4H-SiC, Fe interstitial defect (Fe_i), 4H polytype, charge 0, spin 1, about C3v symmetry, nucleus: C with 4 Si at 1.81 to 1.96 Å and 1 Fe at 2.05 Å, 2.05 Å from the atom with the most spin, mean of 3 alike; DFT-HSE06; isotropic ¹³C hyperfine coupling constant: -1.48 MHz; ¹³C anisotropic hyperfine parameter b (A∥ = a + 2b): 1.62 MHz; net spin within the atom's Voronoi cell: 0.006 electrons; integrated p spin density inside the atomic PAW sphere: 0.004 electrons
cubic Mo [Im-3m, No. 229], [111] compression with full transverse and shear relaxation; DFT-PBEsol; true compressive stress at 0.8% compression: 2.38 GPa; true compressive stress at 2% compression: 6.29 GPa; true compressive stress at 4% compression: 13.5 GPa; true compressive stress at 6% compression: 22.2 GPa; true compressive stress at 8% compression: 32.7 GPa; true compressive stress at 10% compression: 45.4 GPa
Zn_BV_N centre in freestanding single-layer hexagonal BN; r2SCAN+rVV10 (remark: not checked against measurements); Eb for neutral defects (> 0 is attractive): 6.70 eV
a-InGaZnO4 cooled at a rate of 270 × 10¹² K/s, In atom (with a share of the trapped electrons; neighbours O at 2.16, 2.19 and 2.19 Å; nearest metal In at 2.85 Å; 2.6 Å from the defect) at interstitial H (charge -1; as a hydroxyl; nearest metals Ga at 2.2 Å, In at 2.6 Å, In at 2.6 Å, Zn at 2.9 Å and In at 3.4 Å); DFT-r2SCAN (remark: not checked against measurements; a learned potential made the glass; it may ionize in a larger cell; metals trap two of the electrons, and in HSE06 such forms are almost never as stable as charge +1; without the cell's charged background, about 0.2 eV higher per unit of positive charge; with the core hole its sign may differ); In 1s BE shift (initial state only) vs. mean In BE of the defect-free film: 0.73 eV; initial-state In 1s core-level shift (CLS) from the same atom's binding energy in the pristine structure: 0.24 eV
cleavage of chlorine from surface-bound SiClI, with SiI and Cl both staying adsorbed, on tetragonal WSi2(112) terminated by silicon; harmonic transition-state theory on rev-vdW-DF2 (remark: this method missed its lab check on barriers); log10 of the forward rate coefficient in s⁻¹ at 200 °C: 9.5; log10 of the forward rate coefficient in s⁻¹ at 300 °C: 10.0; log10 of the forward rate coefficient in s⁻¹ at 400 °C: 10.4; log10 of the reverse rate coefficient in s⁻¹ per surface site at 300 °C, for unit coverages of the reacting species: 7.2
reaction TaCp(CO)4* → TaCp(CO)3* + CO* on Si-terminated TaSi2(10-12); harmonic transition-state theory on RPBE//rev-vdW-DF2 (remark: the surface itself rearranges; no saddle, and the path may rise further; the reactant is unbound in this method, so this means little); log10 of the forward rate coefficient in s⁻¹ at 200 °C: 8.5; log10 of the forward rate coefficient in s⁻¹ at 300 °C: 9.0; log10 of the forward rate coefficient in s⁻¹ at 400 °C: 9.4
single gas-phase pair of neutral Al and In atoms, lowest electronic state found, relative to the separated-atom limit; scalar-relativistic Hartree-Fock (remark: not checked against measurements); energy relative to the separated atoms at R = 0.5 Å: 1205.7 eV; energy relative to the separated atoms at R = 0.6 Å: 697.1 eV; energy relative to the separated atoms at R = 0.7 Å: 433.4 eV; energy relative to the separated atoms at R = 0.8 Å: 278.0 eV; energy relative to the separated atoms at R = 0.9 Å: 173.5 eV; energy relative to the separated atoms at R = 1 Å: 109.1 eV
wurtzite Al0.67Sc0.33N doped with 8.33% B on the cation sites, (0001)-oriented film at -3% biaxial strain, single Al28Sc16B4N48 special quasirandom structure; DFT-PBEsol (remark: the same calculation in HSE06 missed its lab check); calculated energy gap (counting any defect levels): 2.56 eV
gas-phase dissociative ionization e⁻ + SnH2(py) → SnH(py)⁺ + H + 2 e⁻, py: pyridine; PBE0-D3(BJ)//ωB97X-D3(BJ) (remark: not checked against measurements); thermochemical threshold at 0 K: 8.29 eV
methylated amorphous SiO2 (a model of SiOCH), with 2.8 Si-CH3 and 1.4 OH per nm², reaction O-H* + IiPr → O* and (IiPr·H)* (IiPr = 1,3-diisopropylimidazol-2-ylidene), 1.45 nm² cell, gas at 10 Pa; transition-state theory on optB88-vdW//r2SCAN+rVV10 (remark: r2SCAN+rVV10 missed its lab check on sticking probabilities; no saddle was found; one patch of a glass that a learned potential made; the product can fall back, so it assumes a further step that takes 1 s; the slab may have a lower form); log10 of the net rate per site in s⁻¹ at 150 °C, ignoring competing reactions: 4.3; log10 of the net rate per site in s⁻¹ at 250 °C, ignoring competing reactions: 2.3; log10 of the net rate per site in s⁻¹ at 350 °C, ignoring competing reactions: -0.5; log10 of the net rate per site in s⁻¹ at 450 °C, ignoring competing reactions: -2.5
Mg-Ta co-doped wurtzite AlN with 16.7% Mg and 8.33% Ta on the cation sites, (0001)-oriented film at +2% biaxial strain, single Al36Mg8Ta4N48 special quasirandom structure; r2SCAN+rVV10; effective coordination number of aluminum: 3.9; average bond length of Al: 1.910 Å; effective coordination number of magnesium: 3.9; average bond length of Mg: 2.070 Å; effective coordination number of tantalum: 3.9; average bond length of Ta: 1.954 Å
Cl on O's site in amorphous In-Ga-Zn oxide (In:Ga:Zn = 1:2:1), at an O site originally bonded to Zn at 1.93 Å, Zn at 1.94 Å, Zn at 2.01 Å, Ga at 2.02 Å; DFT-r2SCAN (remark: a learned potential made the glass; not checked against measurements; one site in one model; in a larger cell the conduction band may take its electrons); E_CBM - E(1−/1+): -1.28 eV
substitutional F_O in the a-Ta2O5-based stack between TiN(001) electrodes, O excess 5.2 nm⁻², mixed Ta/Ti site (1 Ta, 1 Ti), 2.0 Å from the electrode's outermost plane at interface 1, 8.6×10¹³ cm⁻²; DFT-PBEsol (remark: one site in one model; not checked against measurements); formation energy at the metal gate Fermi level, chemical potentials from F2 and O2 molecules: -0.53 eV
HfZrO4 [Pc], interstitial Fe, an ordered alloy, in the lowest form on its migration path; DFT-HSE06 (remark: a rival form or path lies close; the supercell may bias an open shell's anisotropy; not checked against measurements); lowest eigenvalue of the elastic dipole tensor in charge state +3, with the Fermi level at the VBM (positive for lattice expansion): 12.1 eV; middle eigenvalue of the elastic dipole tensor, charge state +3, EF at the valence band maximum (positive for lattice expansion): 16.1 eV; P1 in the +3 charge state for EF = Ev (elastic dipole principal values ordered P1 ≥ P2 ≥ P3, positive for dilatation of the crystal): 36.8 eV
Au/1H-MoSe2 free-standing monolayer with a four-Se vacancy cluster made of two adjacent empty columns (one Au atom); r2SCAN+rVV10 (remark: this method missed its lab check); depth of the deepest binding site below the free-atom energy (positive if bound): 3.37 eV; transition-state energy for penetration relative to the free atom: -1.03 eV; E_f at the lowest-energy site (μ_Au = bulk Au): 0.45 eV; transition-state energy of through-layer migration, bulk gold as reference: 2.78 eV; energy at the global minimum site vs. adatom on the pristine sheet: -2.33 eV; relative energy of the pass-through transition state (zero: adatom on pristine sheet): 0.00 eV
H_i in a-In-Ga-Zn-O (In:Ga:Zn = 3:2:1), q = +1, hydroxyl site: O coordinated by Ga (2.04 Å), In (2.22 Å), In (2.41 Å), next O 2.48 Å away from H; DFT-r2SCAN (remark: a learned potential made the glass; this method's wavenumbers just missed their lab check); harmonic ν(O-H): 3632 cm-1; interatomic distance of the O–H bond: 0.972 Å; Bader net charge on hydrogen: 0.58 e